First-principles data

| formula | space group | method | real dielectric function ε_1(633 nm) | absorptive part ε_2 of the complex permittivity for 633 nm light |
|---|---|---|---|---|
| Cu6PdPt | P4/mmm | r2SCAN | -11 | 18 |